Computed values

r2SCAN+rVV10 run on MgCdTeSe (space group R3m) finished: lattice thermal conductivity along the a axis at 300 K from the Boltzmann transport equation with r2SCAN = 7.05 W/m-K, κ_ph(300 K) parallel to b from the Peierls–Boltzmann equation at the r²SCAN level = 7.05 W/m-K, lattice thermal conductivity along [001] at 300 K obtained by solving the BTE with r2SCAN force constants = 5.54 W/m-K, thermal-conductivity-weighted median phonon mean free path at 300 K from r2SCAN BTE calculations = 48.9 nm, lattice contribution to the thermal conductivity at 300 K (directional average, single isotope per element, r2SCAN + BTE) = 6.73 W/m-K, four-phonon scattering fraction for heat-carrying modes at 300 K from the Boltzmann transport equation with r2SCAN = 24.4 %
DFT-r2SCAN run on ordered Ba0.25Sr0.75O (space group Pm-3m) finished: lattice thermal conductivity along the a axis at 300 K from the Boltzmann transport equation with r2SCAN = 4.01 W/m-K, κ_ph(300 K) parallel to b from the Peierls–Boltzmann equation at the r²SCAN level = 4.01 W/m-K, lattice thermal conductivity along [001] at 300 K obtained by solving the BTE with r2SCAN force constants = 4.01 W/m-K, thermal-conductivity-weighted median phonon mean free path at 300 K from r2SCAN BTE calculations = 22.6 nm, lattice contribution to the thermal conductivity at 300 K (directional average, single isotope per element, r2SCAN + BTE) = 4.01 W/m-K, four-phonon scattering fraction for heat-carrying modes at 300 K from the Boltzmann transport equation with r2SCAN = 16.2 %
r2SCAN+rVV10 run on MgCd2Te3 (space group Imm2) finished: lattice thermal conductivity along the a axis at 300 K from the Boltzmann transport equation with r2SCAN = 4.59 W/m-K, κ_ph(300 K) parallel to b from the Peierls–Boltzmann equation at the r²SCAN level = 3.83 W/m-K, lattice thermal conductivity along [001] at 300 K obtained by solving the BTE with r2SCAN force constants = 4.17 W/m-K, thermal-conductivity-weighted median phonon mean free path at 300 K from r2SCAN BTE calculations = 156.3 nm, lattice contribution to the thermal conductivity at 300 K (directional average, single isotope per element, r2SCAN + BTE) = 4.25 W/m-K, four-phonon scattering fraction for heat-carrying modes at 300 K from the Boltzmann transport equation with r2SCAN = 27.2 %
DFT-r2SCAN run on RaSc2F8 (space group C2/m) finished: lattice thermal conductivity along the a axis at 300 K from the Boltzmann transport equation with r2SCAN = 2.69 W/m-K, κ_ph(300 K) parallel to b from the Peierls–Boltzmann equation at the r²SCAN level = 2.12 W/m-K, lattice thermal conductivity along [001] at 300 K obtained by solving the BTE with r2SCAN force constants = 2.93 W/m-K, thermal-conductivity-weighted median phonon mean free path at 300 K from r2SCAN BTE calculations = 8.4 nm, lattice contribution to the thermal conductivity at 300 K (directional average, single isotope per element, r2SCAN + BTE) = 2.56 W/m-K, four-phonon scattering fraction for heat-carrying modes at 300 K from the Boltzmann transport equation with r2SCAN = 6.0 %
r2SCAN+rVV10 run on ordered In0.2Ga0.8As (space group Imm2) finished: lattice thermal conductivity along the a axis at 300 K from the Boltzmann transport equation with r2SCAN = 24.53 W/m-K, κ_ph(300 K) parallel to b from the Peierls–Boltzmann equation at the r²SCAN level = 17.49 W/m-K, lattice thermal conductivity along [001] at 300 K obtained by solving the BTE with r2SCAN force constants = 20.28 W/m-K, thermal-conductivity-weighted median phonon mean free path at 300 K from r2SCAN BTE calculations = 269.5 nm, lattice contribution to the thermal conductivity at 300 K (directional average, single isotope per element, r2SCAN + BTE) = 20.95 W/m-K, four-phonon scattering fraction for heat-carrying modes at 300 K from the Boltzmann transport equation with r2SCAN = 10.7 %
DFT-r2SCAN run on Bi2NiO6 (space group P42/mnm) (remark: without scattering by electrons or spins) finished: lattice thermal conductivity along the a axis at 300 K from the Boltzmann transport equation with r2SCAN = 9.68 W/m-K, κ_ph(300 K) parallel to b from the Peierls–Boltzmann equation at the r²SCAN level = 9.68 W/m-K, lattice thermal conductivity along [001] at 300 K obtained by solving the BTE with r2SCAN force constants = 10.01 W/m-K, lattice contribution to the thermal conductivity at 300 K (directional average, single isotope per element, r2SCAN + BTE) = 9.81 W/m-K, r2SCAN-BTE phonon thermal conductivity at 300 K, maximised over all directions = 10.01 W/m-K
DFT-r2SCAN run on ordered Mg0.5Hg0.5Te (space group P-4m2) finished: lattice thermal conductivity along the a axis at 300 K from the Boltzmann transport equation with r2SCAN = 1.50 W/m-K, κ_ph(300 K) parallel to b from the Peierls–Boltzmann equation at the r²SCAN level = 1.50 W/m-K, lattice thermal conductivity along [001] at 300 K obtained by solving the BTE with r2SCAN force constants = 1.11 W/m-K, thermal-conductivity-weighted median phonon mean free path at 300 K from r2SCAN BTE calculations = 14.6 nm, lattice contribution to the thermal conductivity at 300 K (directional average, single isotope per element, r2SCAN + BTE) = 1.39 W/m-K, four-phonon scattering fraction for heat-carrying modes at 300 K from the Boltzmann transport equation with r2SCAN = 33.0 %
DFT-r2SCAN run on LuCuO2 (space group R-3m) finished: lattice thermal conductivity along the a axis at 300 K from the Boltzmann transport equation with r2SCAN = 18.57 W/m-K, κ_ph(300 K) parallel to b from the Peierls–Boltzmann equation at the r²SCAN level = 18.57 W/m-K, lattice thermal conductivity along [001] at 300 K obtained by solving the BTE with r2SCAN force constants = 21.86 W/m-K, thermal-conductivity-weighted median phonon mean free path at 300 K from r2SCAN BTE calculations = 163.6 nm, lattice contribution to the thermal conductivity at 300 K (directional average, single isotope per element, r2SCAN + BTE) = 19.86 W/m-K, four-phonon scattering fraction for heat-carrying modes at 300 K from the Boltzmann transport equation with r2SCAN = 14.0 %
DFT-r2SCAN run on tricalcium tungstate (Ca3WO6) (space group P21/c) finished: lattice thermal conductivity along the a axis at 300 K from the Boltzmann transport equation with r2SCAN = 2.53 W/m-K, κ_ph(300 K) parallel to b from the Peierls–Boltzmann equation at the r²SCAN level = 2.62 W/m-K, lattice thermal conductivity along [001] at 300 K obtained by solving the BTE with r2SCAN force constants = 2.53 W/m-K, thermal-conductivity-weighted median phonon mean free path at 300 K from r2SCAN BTE calculations = 21.6 nm, lattice contribution to the thermal conductivity at 300 K (directional average, single isotope per element, r2SCAN + BTE) = 2.61 W/m-K, four-phonon scattering fraction for heat-carrying modes at 300 K from the Boltzmann transport equation with r2SCAN = 17.3 %
DFT-r2SCAN run on Mg2Zn3TeS4 (space group I-4m2) finished: lattice thermal conductivity along the a axis at 300 K from the Boltzmann transport equation with r2SCAN = 8.87 W/m-K, κ_ph(300 K) parallel to b from the Peierls–Boltzmann equation at the r²SCAN level = 8.87 W/m-K, lattice thermal conductivity along [001] at 300 K obtained by solving the BTE with r2SCAN force constants = 3.54 W/m-K, thermal-conductivity-weighted median phonon mean free path at 300 K from r2SCAN BTE calculations = 46.5 nm, lattice contribution to the thermal conductivity at 300 K (directional average, single isotope per element, r2SCAN + BTE) = 7.35 W/m-K, four-phonon scattering fraction for heat-carrying modes at 300 K from the Boltzmann transport equation with r2SCAN = 10.5 %
r2SCAN+rVV10 run on germanium diselenide (GeSe2) (space group C2/c) finished: lattice thermal conductivity along the a axis at 300 K from the Boltzmann transport equation with r2SCAN = 5.67 W/m-K, κ_ph(300 K) parallel to b from the Peierls–Boltzmann equation at the r²SCAN level = 0.87 W/m-K, lattice thermal conductivity along [001] at 300 K obtained by solving the BTE with r2SCAN force constants = 11.65 W/m-K, thermal-conductivity-weighted median phonon mean free path at 300 K from r2SCAN BTE calculations = 19.6 nm, lattice contribution to the thermal conductivity at 300 K (directional average, single isotope per element, r2SCAN + BTE) = 4.55 W/m-K, four-phonon scattering fraction for heat-carrying modes at 300 K from the Boltzmann transport equation with r2SCAN = 19.1 %
DFT-r2SCAN run on diamond cubic silicon finished: lattice thermal conductivity along the a axis at 300 K from the Boltzmann transport equation with r2SCAN = 159.79 W/m-K, κ_ph(300 K) parallel to b from the Peierls–Boltzmann equation at the r²SCAN level = 159.79 W/m-K, lattice thermal conductivity along [001] at 300 K obtained by solving the BTE with r2SCAN force constants = 159.79 W/m-K, thermal-conductivity-weighted median phonon mean free path at 300 K from r2SCAN BTE calculations = 446.6 nm, lattice contribution to the thermal conductivity at 300 K (directional average, single isotope per element, r2SCAN + BTE) = 169.56 W/m-K, four-phonon scattering fraction for heat-carrying modes at 300 K from the Boltzmann transport equation with r2SCAN = 7.1 % [experiment: thermal conductivity = 1.5 W/(cm K) (diamond), thermal conductivity = 150 W/(m K) (bulk)]
r2SCAN+rVV10 run on BiInS (space group C2/m) finished: lattice thermal conductivity along the a axis at 300 K from the Boltzmann transport equation with r2SCAN = 1.33 W/m-K, κ_ph(300 K) parallel to b from the Peierls–Boltzmann equation at the r²SCAN level = 6.21 W/m-K, lattice thermal conductivity along [001] at 300 K obtained by solving the BTE with r2SCAN force constants = 1.96 W/m-K, thermal-conductivity-weighted median phonon mean free path at 300 K from r2SCAN BTE calculations = 36.7 nm, lattice contribution to the thermal conductivity at 300 K (directional average, single isotope per element, r2SCAN + BTE) = 3.07 W/m-K, four-phonon scattering fraction for heat-carrying modes at 300 K from the Boltzmann transport equation with r2SCAN = 10.7 %
DFT-r2SCAN run on Mn3Si2Se6 (space group P-31c) (remark: without scattering by spins) finished: lattice thermal conductivity along the a axis at 300 K from the Boltzmann transport equation with r2SCAN = 1.95 W/m-K, κ_ph(300 K) parallel to b from the Peierls–Boltzmann equation at the r²SCAN level = 1.95 W/m-K, lattice thermal conductivity along [001] at 300 K obtained by solving the BTE with r2SCAN force constants = 1.20 W/m-K, lattice contribution to the thermal conductivity at 300 K (directional average, single isotope per element, r2SCAN + BTE) = 1.72 W/m-K, r2SCAN-BTE phonon thermal conductivity at 300 K, maximised over all directions = 1.95 W/m-K
r2SCAN+rVV10 run on In4SnSe8 (space group R3m) finished: lattice thermal conductivity along the a axis at 300 K from the Boltzmann transport equation with r2SCAN = 1.63 W/m-K, κ_ph(300 K) parallel to b from the Peierls–Boltzmann equation at the r²SCAN level = 1.63 W/m-K, lattice thermal conductivity along [001] at 300 K obtained by solving the BTE with r2SCAN force constants = 1.78 W/m-K, thermal-conductivity-weighted median phonon mean free path at 300 K from r2SCAN BTE calculations = 61.2 nm, lattice contribution to the thermal conductivity at 300 K (directional average, single isotope per element, r2SCAN + BTE) = 1.69 W/m-K, four-phonon scattering fraction for heat-carrying modes at 300 K from the Boltzmann transport equation with r2SCAN = 8.8 %
DFT-r2SCAN run on spinel CdRh2O4 finished: lattice thermal conductivity along the a axis at 300 K from the Boltzmann transport equation with r2SCAN = 25.14 W/m-K, κ_ph(300 K) parallel to b from the Peierls–Boltzmann equation at the r²SCAN level = 25.14 W/m-K, lattice thermal conductivity along [001] at 300 K obtained by solving the BTE with r2SCAN force constants = 25.14 W/m-K, thermal-conductivity-weighted median phonon mean free path at 300 K from r2SCAN BTE calculations = 117.6 nm, lattice contribution to the thermal conductivity at 300 K (directional average, single isotope per element, r2SCAN + BTE) = 25.45 W/m-K, four-phonon scattering fraction for heat-carrying modes at 300 K from the Boltzmann transport equation with r2SCAN = 4.0 %